Computed values

Ba2BiNSr (space group No. 10), S substitutional on Bi (SBi), 1 in 6 | PBEsol (remark: doubtful: the result may have an error that comes from the set-up or the analysis) | mean distance from the doped site to its 12 nearest neighbours 3.690 Å